Calculated properties

When Bi substituting for Rh in VRh3 (Pm-3m) (1 in 24) is calculated with GGA-PBEsol (remark: doubtful: the average over energy may be far from the value at the Fermi level itself, and can even change the other way), the density of states within about 0.4 eV of the Fermi level is 0.834 states/eV per atom. When a substitutional Cd impurity at the Ti site (site 1 of 2) in La2Ti2SiO9 (C2/m) (1 in 4) is calculated with r2SCAN meta-GGA, the net spin moment of the cell is 2 μB and the largest spin moment on one atom is 0.369 μB. When the (110) surface of Ta8Nb (I4/mmm) (20.9 Å film) is calculated with r2SCAN meta-GGA, the surface energy is 2.59 J/m2. When a neutral La vacancy (site 1 of 2) in La2Y3LuO9 (P3m1) (45-atom cell) is calculated with OFR2, the net spin moment of the cell is 3 μB and the largest spin moment on one atom is 0.352 μB. We ran SOGGA on the (10-10) facet of Mo3Co3Al2 (R32) (10.0 Å film) (remark: doubtful: it includes the strain energy of another functional's geometry) and found that its surface energy is 2.62 J/m2. When a substitutional Zn impurity at the Ni site in Ni2AuSn4 (R-3m) (1 in 8) is calculated with SevenNet-0 (machine-learned potential), the substitution energy is 0.76 eV. We ran r2SCAN meta-GGA on the (11-20) facet of PtNiF2 (R-3m) (7.0 Å film) (remark: doubtful) and found that its net moment is 0.70 μB/atom. We ran GGA-PBEsol on Zn substituting for Ag in RbLiAg2Br4 (I222) (1 in 8) and found that its net spin moment of the cell is 0.996 μB and its largest spin moment on one atom is 0.199 μB. When the neutral Te vacancy (next to 2 Cd and 2 Zn) in CdZn2Te3 (C2221) (24-atom cell, from the pure elements) is calculated with HSE06 hybrid DFT (remark: doubtful: it includes the strain energy of another functional's geometry), the defect formation energy is 2.75 eV. We ran r2SCAN meta-GGA on orthorhombic MgGeN2 and found that its mean electron mass is 0.26 m_e. We ran DFT-LDA on the (11-20) facet of Mg2NiSi (P63/mmc) (8.2 Å film) and found that its work function is 4.13 eV. When Sn substituting for Ge in FeGaGe (Fddd) (25% Sn) is calculated with r2SCAN+rVV10, the density of states within about 0.4 eV of the Fermi level is 0.451 states/eV per atom, the spin polarisation near the Fermi level is -17.70 %, the net spin moment of the cell is 6.045 μB and the largest spin moment on one atom is 1.912 μB. When TaPt (P4/mmm) is calculated with r2SCAN+SOC, the energy of formation is -0.69 eV/atom. When a substitutional Au impurity at the Zn site (site 1 of 4) in BeZn4S5 (R3m) (1 in 12) is calculated with r2SCAN meta-GGA, the lattice constant a is 3.740 Å, the lattice constant c is 46.34 Å, the mean distance from the doped site to its 4 nearest neighbours is 2.437 Å and the change in volume per atom is 0.847 %. When the (11-20) facet of CaPtP (P-6m2) (22.1 Å film) is calculated with vdW-DF, the calculated band gap is 0.00 eV. We ran GGA-PBEsol on Cs2InBr5 (I4mm) and found that its mean electronic relative permittivity is 3.114 and its long-wavelength refractive index (mean over directions) is 1.765.